Calculated properties

amorphous SiO2 with a surface OH density of 4.1 nm⁻², etch step (*O)2SiF2 + H2O(g) + H2O(g) → (*O)SiF2(OH) + *OH + H2O(g) (H2O breaking the Si-O back bond, with a second H2O as the proton's relay; once the site has reacted with 1 HF), cleavage of the 1.61 Å bond of the Si initially coordinated by F at 1.57 and 1.58 Å and O at 1.60 and 1.61 Å, cell area 1.45 nm²; r2SCAN+rVV10 (remark: this method missed its lab check on barriers; one patch of a glass that a learned potential made; one site of one small amorphous model; the surface is metastable, as it has a lower form); intrinsic activation barrier (referenced to the adsorbed reactants): 0.83 eV; transition-state energy relative to the separated reactants: -0.61 eV; largest forward energy span between any two states of the reaction profile, including desorption: 0.92 eV
otherwise clean Si(001)-2×1 with its in-plane lattice constant strained by −3.0%, reaction SiH2Cl* → SiHCl* + H* (decomposition of an adsorbed fragment; the group's H moves to a surface Si atom that is two bonds from its site, and its Si atom bonds to a surface Si atom that is two bonds from its site) at the two atoms of one dimer (Si-SiH2Cl and Si-Cl), A = 2.22 nm² per surface cell; HSE06-D3(BJ)//r2SCAN+rVV10 (remark: r2SCAN+rVV10 missed its lab check on barriers; a state with two lone dangling bonds may have a lower, spin-polarized form; the saddle may be that of another motion); activation energy: 1.20 eV; reverse barrier: 1.86 eV